Simulation summary

Formula  Space group  Theory  Remark  Result
Zr3Zn3Al2  Cmcm  r2SCAN meta-GGA  -  volume 18 Å³ per atom
CaBiNiO5  P21/c, no. 14  r2SCAN+U  -  average Bader volume of Ca 12.8 Å^3; average Bader volume of Bi 13.9 Å^3; average Bader volume of Ni 9.2 Å^3; average Bader volume of O 16.8 Å^3
CaInNbO5  C2/c, no. 15  r2SCAN meta-GGA  -  density of states effective mass for electrons 0.63 m0; conduction-band effective DOS at 300 K 1.3e+19 cm⁻³; energy distance from the lowest conduction band to the next 0.28 eV; hole effective mass mp* 4.2 m0; m*_DOS,h 8.6 m0; effective density of states at the valence band edge at 300 K 6.3e+20 cm⁻³
Nb2VSe2S4  P3m1, no. 156  r2SCAN + SOC  -  anisotropy constant K -1.17 MJ/m³; magnetic anisotropy energy (MAE) -0.45 meV per magnetic atom; magnetization due to electron spin 0.16 T
C14H14N2O6Sn  C2/c, no. 15  HSE06 hybrid DFT  -  calculated energy gap 4.2 eV
Mg2IrBi  P4/mmm, no. 123  r2SCAN meta-GGA  -  Ir 5d partial density of states at the Fermi level per eV per Ir atom 0.33; Bi 6s partial density of states at the Fermi level per eV per Bi atom 0.040; Bi 6p partial density of states at the Fermi level per eV per Bi atom 0.52
CsZnNpSe3  Cmcm  r2SCAN+rVV10  -  a-axis hole mass mh,a 0.30 m0; hole eff. mass (b direction) 29 m0; c-axis hole mass mh,c 30 m0
Ba2LuAuO6  Fm-3m, no. 225  r2SCAN + SOC  -  valence-band spin-splitting energy 0.00 meV; k-linear spin-splitting coefficient of the valence band 0.00 eV Å; SOC-induced conduction-band spin splitting 0.00 meV; linear spin-splitting coefficient of the conduction band 0.00 eV Å
BaLa2Se4  Pnma  r2SCAN+rVV10  -  electron effective mass m* 0.65 m0
Mg5VO6  C2/m, no. 12  r2SCAN+U  -  occupation n_3d per V atom 3.6; occupied V 3d band center relative to the valence band maximum -1.15 eV; occupation n_2p per O atom 5.5; occupied O 2p band center relative to the valence band maximum -4.98 eV
NbPt12Ga3  P4/mmm  r2SCAN meta-GGA  metallic, and in good metals electrons carry most of the heat  Pugh's ductility index (B/G) 2.88; vl 4.41 km s⁻¹; shear wave velocity 2.15 km s⁻¹; mean sound velocity vm 2.41 km s⁻¹; Debye characteristic temperature 290 K; κL,min 0.79 W m-1 K-1
TaNb2Te2Se4  P3m1, no. 156  r2SCAN+rVV10  -  Ta 5d partial density of states at the Fermi level per eV per Ta atom 0.82; Nb 4d partial density of states at the Fermi level per eV per Nb atom 0.95; Te 5s partial density of states at the Fermi level per eV per Te atom 0.007; Te 5p partial density of states at the Fermi level per eV per Te atom 0.22; Se 4p partial density of states at the Fermi level per eV per Se atom 0.11